Simulation summary

compound	case	theory	remark	⁷¹Ga quadrupolar coupling constant C_Q [MHz]
amorphous InGaZnO4	Ga atom (bonded to 4 O; 3.81 Å from the defect) at interstitial H (charge +1; as a hydroxyl; nearest metals Ga at 2.4 Å, Ga at 2.7 Å, Zn at 2.7 Å, Ga at 2.8 Å and Ga at 3.2 Å)	LAK on r2SCAN geometries	such values missed their lab check; a learned potential made the glass; includes a lasting rearrangement of the glass	12.2